Computed values

With rVV10, we obtain for Sb substituting for Sn (next to 6 Se) in HfSnS2Se2 (P3m1) (1 in 8) (remark: doubtful: the moment doesn't fit the electron count, so bands are partly filled on this k-mesh) a net spin moment of the cell of 0.719 μB and a largest spin moment on one atom of 0.076 μB. With r2SCAN, we obtain for the Bi_Se defect (next to 1 Y) in Ba2YInSe5 (P21) (1 out of 20) a net spin moment of the cell of 1 μB and a largest spin moment on one atom of 0.406 μB. With r2SCAN, we obtain for H substituting for O (site 1 of 2) in ScAlO3 perovskite (Pnma) (1 in 24) a net spin moment of the cell of 1 μB and a largest spin moment on one atom of 0.372 μB. Calculations on the Bi_Ge defect in CaB2GeO6 (R-3) (1 out of 4) with r2SCAN yield a net spin moment of the cell of 1 μB and a largest spin moment on one atom of 0.171 μB.